Fe14RhIr [P4/mmm], 193Ir Mössbauer spectrum / r²SCAN / QS(Ir): 0.16 mm/s / Vzz(Ir): 1.05 ×10²¹ V/m² / Ir quadrupolar asymmetry parameter ηQ: 0.00